When Lu2O4Sr (Fd-3m) (ion: Sb3+) is calculated with r2SCAN with spin-orbit coupling, ΔSCF, the Stokes shift of the Sb³⁺ emission is 2.56 eV.